copper indium ditelluride in R3m, rhombohedral
functional: DFT (r2SCAN)
formation energy per atom: -0.32 eV per atom
experiment: CuInTe2 (I-42d): formation enthalpy -107.1 kJ/mol, or -0.2775 eV/atom

zinc gallium scandium oxide Zn2Ga3ScO8 in R-3m, rhombohedral
functional: DFT (PBEsol)
formation energy per atom: -2.12 eV per atom

ordered Ta0.5Nb1.5Ru in Amm2, orthorhombic
functional: DFT (r2SCAN)
formation energy per atom: -0.25 eV per atom

ordered Cd0.8Mg0.2S in I-4m2, tetragonal
functional: rev-vdW-DF2
remark: doubtful: it includes the strain energy of another functional's geometry
formation energy per atom: -0.87 eV per atom

In3SbP2As2 in Amm2, orthorhombic
functional: AM05
remark: doubtful: it includes the strain energy of another functional's geometry
formation energy per atom: 0.00 eV per atom

Pt8SnGe in C2/m
functional: BEEF-vdW
formation energy per atom: -0.17 eV per atom

Ga5In2Sb4As3 in Cm, monoclinic
functional: PET-OMAD-S (machine-learned potential)
formation energy per atom: -0.16 eV per atom

hafnium tantalum niobium carbide Hf2TaNbC4 in P2/m, monoclinic
functional: PET-OMat-S (machine-learned potential)
formation energy per atom: -0.83 eV per atom

lithium indate in I-42d, tetragonal
functional: RPA@r2SCAN
formation energy per atom: -1.88 eV per atom

SrGeF in R-3m
functional: SOGGA11
remark: doubtful: it relaxed to a cell whose proportions differ from the given one's by over 8%
formation energy per atom: -2.10 eV per atom

W-Co compound W3Co in Pm-3n, cubic
functional: r2SCAN+rVV10
formation energy per atom: 0.19 eV per atom

Pt-Zn-Al compound Pt3Zn2Al in Cmmm, orthorhombic
functional: DFT (PBEsol)
formation energy per atom: -0.70 eV per atom